DFT results

NbSSe, sheet, +0.75% uniaxial strain in its plane, at right angles to a shortest lattice vector
functional: r2SCAN
remark: doubtful
work function Φ: 5.81 eV

tantalum diselenide, two-dimensional structure, +2.4% in-plane biaxial strain
functional: PBE
work function Φ: 5.47 eV

HfTeSe, two-dimensional structure
functional: LDA
work function Φ: 5.00 eV

SnGeRhVTe6, sheet
functional: PBE
remark: doubtful
work function Φ: 4.76 eV

TiSSe, sheet
functional: HSE06
remark: doubtful: the step to a band edge, which was taken from another method's bands, may not hold here
work function Φ: 5.24 eV

ordered NbTe0.75S0.25Se, two-dimensional structure, uniaxial strain of +3.2% parallel to the shortest primitive vector, no Poisson relaxation
functional: PBEsol
remark: doubtful
work function Φ: 4.93 eV

HfVTe4, two-dimensional structure
functional: HSEsol
remark: doubtful: this k-mesh is coarse for a metal
work function Φ: 5.22 eV

TiMoSe3Te, sheet, on the lattice of WMoSe3Te
functional: HSE06
remark: doubtful
work function Φ: 5.70 eV

titanium trichloride, two-dimensional structure
functional: PBE
work function Φ: 5.17 eV

tin diselenide, two-dimensional structure
functional: PBEsol
work function Φ: 5.69 eV

MoReSe3S, sheet, +1.2% uniaxial strain along a shortest lattice vector
functional: PBEsol
work function Φ: 4.26 eV

ordered ReSe0.5S1.5, two-dimensional structure
functional: RPBE
remark: doubtful
work function Φ: 4.26 eV

ZnPd5Br2, two-dimensional structure
functional: PBEsol
work function Φ: 4.99 eV

FeCoO4, two-dimensional structure, +4% in-plane biaxial strain
functional: LDA
work function Φ: 7.46 eV

ordered MoTaSe1.5Te2.5, two-dimensional structure
functional: PBEsol
remark: doubtful
work function Φ: 4.73 eV

ZrMo2S6, two-dimensional structure, keeping the ZrSn2S6 lattice
functional: vdW-DF-cx
work function Φ: 6.10 eV